Computed values

native cobalt oxide, modelled as wurtzite CoO(0001) with 5.7 bridging OH/nm², full inhibitor layer of (dimethylamino)trimethylsilane (bound by SiMe3(NMe2) + H* → SiC3H9* + C2H7N), A = 1.40 nm², θ = 2.8 molecules nm⁻² by r²SCAN+rVV10 (remark: this layer may not form) → diameter of the largest hole left once the weakest-bound molecule is removed 5.4 Å, covered area fraction (van der Waals spheres) 0.92, maximum pinhole diameter 0.7 Å, mean top-atom height of the adsorbed molecules above the surface 3.5 Å
bare Mo(110), full inhibitor layer of trimethoxy(phenyl)silane (bound by SiPh(OMe)3 → SiC9H13O3* + ½ H2), 1.54 nm² cell, 1.3 molecules per nm² by r²SCAN+rVV10 → diameter of the largest hole left once the weakest-bound molecule is removed 6.3 Å, covered area fraction (van der Waals spheres) 0.79, maximum pinhole diameter 3.1 Å, mean top-atom height of the adsorbed molecules above the surface 6.3 Å
clean TiN(100), full inhibitor layer of acetylacetone (enol) (bound by Hacac → C5H7O2* + ½ H2), A = 1.78 nm², θ = 3.4 molecules nm⁻² by r²SCAN+rVV10 (remark: its electronic state is in doubt) → diameter of the largest hole left once the weakest-bound molecule is removed 2.2 Å, covered area fraction (van der Waals spheres) 0.95, maximum pinhole diameter 0.7 Å, mean top-atom height of the adsorbed molecules above the surface 5.0 Å
a-Si₃N₄ slab terminated by NH₂ (4.3 nm⁻²) and NH (4.3 nm⁻²), full inhibitor layer of pinacolborane (bound by HBpin + H* → BC6H12O2* + H2), A = 1.16 nm², θ = 1.7 molecules nm⁻² by r²SCAN+rVV10 (remark: one patch of a glass that a learned potential made; the slab has a lower form) → diameter of the largest hole left once the weakest-bound molecule is removed 7.8 Å, covered area fraction (van der Waals spheres) 0.62, maximum pinhole diameter 3.8 Å, mean top-atom height of the adsorbed molecules above the surface 5.5 Å
amorphous Al₂O₃ film surface with an areal OH density of 7.2/nm², full inhibitor layer of bis(dimethylamino)dimethylsilane (bound by SiMe2(NMe2)2 + H* → SiC4H12N* + C2H7N), A = 1.11 nm², θ = 1.8 molecules nm⁻² by r²SCAN+rVV10 (remark: one patch of a glass that a learned potential made; the full layer is bonded otherwise than a lone molecule; the slab has a lower form) → diameter of the largest hole left once the weakest-bound molecule is removed 7.0 Å, covered area fraction (van der Waals spheres) 0.73, maximum pinhole diameter 3.0 Å, mean top-atom height of the adsorbed molecules above the surface 3.6 Å
amorphous SiO₂ film surface with an areal OH density of 4.1/nm², full inhibitor layer of (dimethylamino)dimethyl(octyl)silane (bound by SiMe2(nOct)(NMe2) + H* → SiC10H23* + C2H7N), A = 1.45 nm², θ = 2.8 molecules nm⁻² by r²SCAN+rVV10 (remark: one patch of a glass that a learned potential made; the slab has a lower form) → diameter of the largest hole left once the weakest-bound molecule is removed 3.1 Å, covered area fraction (van der Waals spheres) 0.99, maximum pinhole diameter 0.6 Å, mean top-atom height of the adsorbed molecules above the surface 10.0 Å
bare (111) face of copper, full inhibitor layer of 1-hexene (bound by BuCHCH2 → C6H11* + ½ H2), A = 1.48 nm², θ = 2.7 molecules nm⁻² by r²SCAN+rVV10 (remark: the full layer is unfavourable at 200 °C and 100 Pa) → diameter of the largest hole left once the weakest-bound molecule is removed 5.1 Å, covered area fraction (van der Waals spheres) 0.89, maximum pinhole diameter 2.5 Å, mean top-atom height of the adsorbed molecules above the surface 6.0 Å
OH/H-terminated Si(100)-(2×1) (one of each per dimer, all OH on the same side of the dimer row), full inhibitor layer of aniline (bound by aniline → C6H6N* + H*, opening a bond of the surface), A = 1.18 nm², θ = 2.5 molecules nm⁻² by r²SCAN+rVV10 (remark: this layer may not form) → diameter of the largest hole left once the weakest-bound molecule is removed 6.2 Å, covered area fraction (van der Waals spheres) 0.67, maximum pinhole diameter 4.0 Å, mean top-atom height of the adsorbed molecules above the surface 4.4 Å
a-Si₂N₂O with mixed termination (1.7 NH₂ + 3.4 OH + 3.4 NH per nm²), full inhibitor layer of (dimethylamino)trimethylsilane (bound by SiMe3(NMe2) + H* → SiC3H9* + C2H7N), A = 1.18 nm², θ = 2.5 molecules nm⁻² by r²SCAN+rVV10 (remark: one patch of a glass that a learned potential made; the slab has a lower form) → diameter of the largest hole left once the weakest-bound molecule is removed 4.2 Å, covered area fraction (van der Waals spheres) 0.76, maximum pinhole diameter 2.6 Å, mean top-atom height of the adsorbed molecules above the surface 3.4 Å
amorphous Ta2O5 with 4.7 OH per nm², full inhibitor layer of acetic acid (bound by AcOH + OH* → C2H3O2* + H2O), 1.27 nm² cell, 3.9 molecules per nm² by r²SCAN+rVV10 (remark: one patch of a glass that a learned potential made; the slab has a lower form) → diameter of the largest hole left once the weakest-bound molecule is removed 5.7 Å
bare (110) face of tungsten, full inhibitor layer of butyl(dimethylamino)dimethylsilane (bound by SiMe2(nBu)(NMe2) → SiC8H20N* + ½ H2), A = 1.48 nm², θ = 2.0 molecules nm⁻² by r²SCAN+rVV10 → diameter of the largest hole left once the weakest-bound molecule is removed 3.5 Å, covered area fraction (van der Waals spheres) 0.92, maximum pinhole diameter 1.4 Å, mean top-atom height of the adsorbed molecules above the surface 7.8 Å
bare Ru(0001), full inhibitor layer of trimethylamine (bound by NMe3 → C3H8N* + ½ H2), 1.57 nm² cell, 3.2 molecules per nm² by r²SCAN+rVV10 → diameter of the largest hole left once the weakest-bound molecule is removed 3.9 Å, covered area fraction (van der Waals spheres) 0.82, maximum pinhole diameter 2.3 Å, mean top-atom height of the adsorbed molecules above the surface 4.0 Å
native oxide of tungsten, modeled as amorphous WO₃ with 4.1 OH per nm², full inhibitor layer of 3-hexyne (bound by hexyne + H* → C6H11*), A = 1.46 nm², θ = 2.7 molecules nm⁻² by r²SCAN+rVV10 (remark: one patch of a glass that a learned potential made) → diameter of the largest hole left once the weakest-bound molecule is removed 4.0 Å, covered area fraction (van der Waals spheres) 0.85, maximum pinhole diameter 2.6 Å, mean top-atom height of the adsorbed molecules above the surface 4.0 Å
amorphous HfO₂ film surface with an areal OH density of 6.7/nm², full inhibitor layer of chlorotrimethylsilane (bound by SiMe3Cl + H* → SiC3H9* + HCl), A = 1.19 nm², θ = 2.5 molecules nm⁻² by r²SCAN+rVV10 (remark: one patch of a glass that a learned potential made) → diameter of the largest hole left once the weakest-bound molecule is removed 5.1 Å, covered area fraction (van der Waals spheres) 0.76, maximum pinhole diameter 3.6 Å, mean top-atom height of the adsorbed molecules above the surface 3.5 Å
bare (0001) face of cobalt, full inhibitor layer of butanal (bound by butanal → C4H7O* + ½ H2), A = 1.47 nm², θ = 6.1 molecules nm⁻² by r²SCAN+rVV10 → diameter of the largest hole left once the weakest-bound molecule is removed 2.5 Å, covered area fraction (van der Waals spheres) 1, maximum pinhole diameter 0.0 Å, mean top-atom height of the adsorbed molecules above the surface 6.1 Å
native copper oxide modeled as Cu₂O(100) with 5.6 bridging OH nm⁻², full inhibitor layer of trimethoxy(propyl)silane (bound by Si(nPr)(OMe)3 + H* → SiC5H13O2* + CH4O), A = 1.43 nm², θ = 2.1 molecules nm⁻² by r²SCAN+rVV10 (remark: this layer may not form) → diameter of the largest hole left once the weakest-bound molecule is removed 4.2 Å, covered area fraction (van der Waals spheres) 0.90, maximum pinhole diameter 1.8 Å, mean top-atom height of the adsorbed molecules above the surface 4.8 Å
clean C54-TiSi₂(001) surface, full inhibitor layer of (dimethylamino)trimethylsilane (bound by SiMe3(NMe2) → SiC3H9* + C2H6N*), A = 1.57 nm², θ = 1.3 molecules nm⁻² by r²SCAN+rVV10 (remark: the slab has a lower form) → diameter of the largest hole left once the weakest-bound molecule is removed 7.2 Å, covered area fraction (van der Waals spheres) 0.69, maximum pinhole diameter 2.9 Å, mean top-atom height of the adsorbed molecules above the surface 4.4 Å
disordered RuO2 layer on Ru(0001), with 3.8 OH per nm² (a model of ruthenium's native oxide), full inhibitor layer of aniline (bound by aniline + OH* → C6H6N* + H2O), 1.57 nm² cell, 3.8 molecules per nm² by r²SCAN+rVV10 (remark: one patch of a glass that a learned potential made; sensitive to the site; the layer with a gap isn't in its best packing) → diameter of the largest hole left once the weakest-bound molecule is removed 3.6 Å
hydroxylated m-ZrO₂(-111) with 4.5 bridging OH/nm², full inhibitor layer of acetic acid (bound by AcOH + OH* → C2H3O2* + H2O), A = 1.33 nm², θ = 4.5 molecules nm⁻² by r²SCAN+rVV10 → diameter of the largest hole left once the weakest-bound molecule is removed 4.3 Å, covered area fraction (van der Waals spheres) 0.72, maximum pinhole diameter 3.2 Å, mean top-atom height of the adsorbed molecules above the surface 3.0 Å